Simulation summary

La8Co3Pd in R-3m by GGA-PBEsol → cell volume per atom 28.4 A^3/atom
tetragonal Ca4Cu8SiGeAs6 in No. 121 by BEEF-vdW → cell volume per atom 18.2 A^3/atom